Simulation summary

- F_i in an m-ZrO$_{2}$(010) stack between TiN(001) electrodes with 5.5 O/nm² in excess, at a depth of 2.4 Å into the electrode from interface 1, 9.2×10¹³ cm⁻²: LAK (remark: one site in one model; the defect moves or rebonds away from this site; another form of the defect shifts it differently; only its sign was checked against measurements) shift of the electron barrier (positive if the effective work function rises) 0.00 eV
- C_O substitutional defect in the TiN(111)/m-HfO$_{2}$(001)/TiN(111) heterostructure, 1.4 Å from the outermost atomic plane of the electrode at interface 1, coordinated by 2 Hf and 1 Ti, 6.3×10¹³ cm⁻²: r²SCAN (remark: one site in one model; the defect moves or rebonds away from this site; only its sign was checked against measurements) shift of the electron barrier (positive if the effective work function rises) -0.03 eV